Within PET-OMat-S (machine-learned potential), NbAs in I4_1md is found to have a formation energy from the elements of -0.66 eV atom⁻¹.

Within AM05, Ba5Mg in C2/m (remark: doubtful: it includes the strain energy of another functional's geometry) is found to have a formation energy from the elements of 0.02 eV atom⁻¹.

TaAlGe in Cmcm was studied in MS2 (remark: doubtful: it includes the strain energy of another functional's geometry), where its formation energy from the elements equals -0.24 eV atom⁻¹.

Within DFT-r2SCAN, MgTi2B6 in P6/mmm is found to have a formation energy from the elements of -0.76 eV atom⁻¹.

Within RPA@r²SCAN, Ta4Mo in R-3m is found to have a formation energy from the elements of -0.07 eV atom⁻¹.

Within DFT-r2SCAN, SrNiO3 in P6_3mc is found to have a formation energy from the elements of -1.96 eV atom⁻¹.

Within DFT-HSE06, CoPtCuAl3 in Pmm2 (remark: doubtful: it includes the strain energy of another functional's geometry) is found to have a formation energy from the elements of -0.34 eV atom⁻¹.

Within DFT-r2SCAN, Ta3W3Mo2 in Cmm2 is found to have a formation energy from the elements of -0.05 eV atom⁻¹.

Within DFT (LDA), Rh2Co in C2/m (remark: doubtful: it includes the strain energy of another functional's geometry) is found to have a formation energy from the elements of 0.10 eV atom⁻¹.

TiGa7 in Fm-3m was studied in r²SCAN+D3(BJ)-ATM, where its formation energy from the elements equals -0.05 eV atom⁻¹.

Within DFT-r2SCAN, Nb2CoIrSi2 in P-4m2 is found to have a formation energy from the elements of -0.72 eV atom⁻¹.

NbZrN2 in P-6m2 was studied in DFT-HSE06 (remark: doubtful: it includes the strain energy of another functional's geometry), where its formation energy from the elements equals -1.49 eV atom⁻¹.

SiTe3 in P4/mmm was studied in MACE-MPA-0 (machine-learned potential), where its formation energy from the elements equals 0.19 eV atom⁻¹.

NaSnSb in P6_3mc was studied in PBEsol+SOC (remark: doubtful: it includes the strain energy of another functional's geometry), where its formation energy from the elements equals -0.22 eV atom⁻¹.

Au8InSn2 in C2/m was studied in DFT-PBEsol, where its formation energy from the elements equals -0.07 eV atom⁻¹.

Ga4AlBAs6 in P3m1 was studied in MS2 (remark: doubtful: it includes the strain energy of another functional's geometry), where its formation energy from the elements equals -0.23 eV atom⁻¹.

Within DFT-PBEsol, NiAg4Cu3 in C2/m is found to have a formation energy from the elements of 0.16 eV atom⁻¹.

Within DFT-r2SCAN, C36H30O6 in P-1 (remark: doubtful: it includes the strain energy of another functional's geometry) is found to have a formation energy from the elements of -0.13 eV atom⁻¹.

Within DFT-r2SCAN, BaScSiF in P4/nmm is found to have a formation energy from the elements of -1.95 eV atom⁻¹.

Within PBEsol+D3(BJ), Li2MgCl4 in Cmmm (remark: doubtful: it includes the strain energy of another functional's geometry) is found to have a formation energy from the elements of -2.00 eV atom⁻¹.

HgZnSeTe in P3m1 was studied in SOGGA, where its formation energy from the elements equals -0.25 eV atom⁻¹.

Be3HgTe4 in P-43m was studied in DFT-PBEsol, where its formation energy from the elements equals -0.24 eV atom⁻¹.

Within DFT-PBEsol, FeTi2BiO6 in I4mm (remark: doubtful) is found to have a formation energy from the elements of -2.15 eV atom⁻¹.

A sheet of Hg3Ga3Se4Te2 was studied in DFT (LDA) (remark: doubtful: it includes the strain energy of another functional's geometry), where its formation energy from the elements equals -0.13 eV atom⁻¹.